First-principles data

* ordered Hf$_{0.25}$Ti$_{0.75}$N (space group No. 221), neutral interstitial oxygen (O$_\text{i}$), 32-atom simulation cell: LAK mean density of states in a window of roughly ±0.4 eV centred on E$_F$ 0.398 states/eV per atom